- diamond cubic Si (Fd-3m), Sb on Si's site next to a vacancy of Si, charge 0, spin 1/2, about Cs symmetry, nucleus: Si with 3 Si at 2.36 to 2.50 Å, 3.67 Å from the atom with the most spin, mean of 2 alike: HSE06 hybrid DFT (remark: the ground state is unsure; the isotropic part lacks core polarization) principal ²⁹Si hyperfine value (smallest in size) -11.5 MHz, principal ²⁹Si hyperfine value (middle in size) -12.7 MHz, principal ²⁹Si hyperfine value (largest in size) -15.7 MHz